First-principles data

We ran PET-OMAD-S (machine-learned potential) on YScS2 in #123 and found that its volume is 18.9 Å³/atom.